Q: What does PBE+D3(BJ) give for MgCdZnO3 (P3m1) ((11-20)-plane biaxial strain: +1%)?
A: The directional harmonic mean hole mass ⟨1/m_h*⟩⁻¹ is 1.088 m0.

Q: What does HSE06@PBE give for Cs2PdF6 (Fm-3m) (ε_[111] = -1%, uniaxial)?
A: The computed E_g is 4.5 eV.